First-principles data

Cd1 Mg1 S3 Zn1 (Cm, No. 8) by DFT (PBEsol) => bulk elastic modulus 65 GPa
Y2ZnAl (P4/mmm) by HSE06 hybrid DFT => bulk elastic modulus 64 GPa